First-principles data

* orthorhombic BaBi2CuS4 in #63: HSE06 hybrid DFT calculated band gap with spin-orbit coupling 0.00 eV
* BaAgAuGe2 in I-4m2: r2SCAN meta-GGA calculated band gap with spin-orbit coupling 0.00 eV
* trigonal Ta2CTeS in #156: HSE06 hybrid DFT calculated band gap with spin-orbit coupling 0.00 eV
* tetragonal Rb4InSbBr12 in #123: HSE06 hybrid DFT calculated band gap with spin-orbit coupling 0.96 eV